DFT results

- Si-doped Σ9 (221)[1-10] symmetric tilt grain boundary of fcc Rh, A = 0.87 nm² per solute: DFT (r2SCAN) (remark: this method missed its lab check) solute segregation energy to the lowest-energy site from a substitutional site in bulk Rh (negative if bound) -0.55 eV
- S at the coincidence boundary between Rh (111) and TiN (001), on the most open Rh position, 1 solute per 1.00 nm², 16:11 surface-cell ratio, 4.3° in-plane rotation, TiN under 2.4% and -0.8% strain: DFT (r2SCAN) (remark: not checked against measurements; an idealized interface, with no sites tried inside the TiN) E_seg vs. substitutional solute in bulk Rh (E_seg < 0: segregation favored) -0.56 eV